Simulation summary

Compound & Space group & System & Method & Linear thermal expansion coefficient at 300 K from molecular dynamics with a universal interatomic potential [ppm/°C] \\
\hline
nickel germanide (NiGe2) & Cmce & temperature: 1000 & PET-MAD, by classical dynamics at 300 K & 16.8 \\
platinum aluminum germanide (Pt6AlGe) & I-42m & temperature: 1600 & PET-MAD, by classical dynamics at 300 K & 12.9 \\
farringtonite-type MgCo2(PO4)2 & - & temperature: 1600 & PET-OMat, by classical dynamics at 300 K & 11.6 \\
Ta3GaC & Cmcm & temperature: 1600 & PET-MAD, by classical dynamics at 300 K & 7.2 \\
indium tin antimonide (InSnSb) & P3m1 & temperature: 1200 & PET-MAD, by classical dynamics at 300 K & 22.9 \\
RbAg3Al2 intermetallic & Cmcm & temperature: 1200 & PET-MAD, by classical dynamics at 300 K & 24.2 \\
strontium lanthanum nickel boride (SrLaNi8B2) & P6/mmm & temperature: 1600 & PET-MAD, by classical dynamics at 300 K & 12.7 \\
BaZnBiAs & I4/mmm & temperature: 1200 & PET-MAD, by classical dynamics at 300 K & 21.2 \\
MnP-type IrSi & - & temperature: 1600 & PET-MAD, by classical dynamics at 300 K & 7.2 \\
Sc2Zn3Ga3 intermetallic & Pmmm & temperature: 1600 & PET-MAD, by classical dynamics at 300 K & 20.5 \\
Ba2Pd5Au12 & R-3m & temperature: 900 & PET-MAD, by classical dynamics at 300 K & 18.4 \\
CaNbB4 & P6/mmm & temperature: 1600 & PET-MAD, by classical dynamics at 300 K & 9.7 \\
ZnRuO4 & P2/c & temperature: 1200 & PET-OMat, by classical dynamics at 300 K & 13.8 \\